With r2SCAN+rVV10 on rescaled rev-vdW-DF2 geometries, we obtain for hydrogen interstitial in the subsurface region of Ru(10-11) (the most weakly bound atom of an adsorbed layer of 10.6 H atoms/nm² (7 per cell), with the others left on the surface, most stable site up to 2.15 Å deep) (remark: the same calculation in rev-vdW-DF2 missed its lab check on pure metals) a ΔE relative to on-surface H of 1.08 eV.